Calculations on the (110) surface of MgZnO2 (P4/mmm) (12.6 Å film) with DFT (r2SCAN) yield a calculated bandgap of 2.01 eV. As measured, Mg0.5Zn0.5O (alloy) has a band gap of 4.5 eV (film).